formula; symmetry; method; remark; ΔE_f [eV per atom]
MgCdI2; P63/mmc; r²SCAN; -; -0.82
strontium pyrophosphate (Sr₂P₂O₇); C2/m; HSE; doubtful: it includes the strain energy of another functional's geometry; -2.91
Sn₃S₅Te; P31m; rev-vdW-DF2; doubtful: it includes the strain energy of another functional's geometry; -0.42
AlGaHgSc; Pmmm; SevenNet-l3i5 (machine-learned potential); -; -0.43
La₃Si₂N₃O₄; I4̄m2; r2SCAN+D3(BJ)-ATM; doubtful: it includes the strain energy of another functional's geometry; -2.48
Sr2YAlAg2Se6; Cm; SevenNet-l3i5 (machine-learned potential); -; -1.24
ZnSnMg₄O₆; P3̄m1; SevenNet-0+D3(BJ) (machine-learned potential); -; -2.25
InAl₄NAs₄; Imm2; GGA-PBEsol; -; -0.42
alpha-AuTi; -; GGA-PBEsol; -; -0.47
CsKSe; R-3m; LDA; -; -1.11
CuRuAlCo; I4/mmm; LDA; doubtful: it includes the strain energy of another functional's geometry; -0.15
Ta2TiCN2; Ama2; r2SCAN+rVV10; -; -1.10